Si6Ta2Ti (C222) by PET-OMAD-S (machine-learned potential) => volume 14.2 Å³/atom